DFT results

With r2SCAN, we obtain for LaNi3Ga4 in P4/mmm a reflectance (450 nm) of 48 %, a reflectance (550 nm) of 55 %, a reflectance (633 nm) of 61 % and a reflectance (650 nm) of 62 %.